DFT results

We ran r²SCAN ΔSCF on r²SCAN+rVV10 geometries on a B atom (in BCl2; bonded to 2 Cl, and to N of the surface) of reacted BCl3 (split into BCl2 (on Al and N) and Cl (on Al)) on pristine AlN (10-10) facet (θ = 1.08 nm⁻²) (remark: its lab check passed, but had no case like this; other products may be lower; less sure, as electrons probably drifted into a level that the hole pulls down) and found that its B 1s binding energy (referenced to the vacuum level of the adsorbate-free surface, calibrated to one measured line) is 198.06 eV.
When L1₁-ordered PtCu (single-crystalline, (11-20) top surface, in-plane current with I ⟂ [1-10-1], specularity parameter p = 0 at all surfaces) is calculated with r²SCAN + a Boltzmann size-effect model (remark: not checked against measurements; its bulk resistivity comes from a calculation that missed its lab check), the electrical resistivity at T = 295 K for a square cross-section interconnect line with 5 nm width is 19.7 μΩ cm, the electrical resistivity at T = 295 K for a square cross-section interconnect line with 10 nm width is 11.2 μΩ cm and the electrical resistivity at T = 295 K for a square cross-section interconnect line with 20 nm width is 6.96 μΩ cm.
We ran B2GP-PLYP-D3(BJ)//ωB97X-D3(BJ) on the gas-phase electron-impact dissociative ionization e + RuS2 → RuS⁺ + S + 2e (remark: not checked against measurements; a ground state's spin is unsure) and found that its thermochemical onset at 0 K is 12.37 eV.
We ran r²SCAN on r²SCAN+rVV10 geometries on a freestanding (111)-oriented Hf0.5Zr0.5O2 thin film 2 cation layers thick, cut from the ferroelectric orthorhombic Pca2_1 phase (polar axis along c, alternating Hf and Zr planes, clean surfaces) (remark: not checked against measurements) and found that its E(parent bulk) − E(monoclinic P21/c bulk) is 54.6 meV per cation and its electron potential energy in vacuum outside the positive polar surface minus that outside the negative one is -0.76 eV.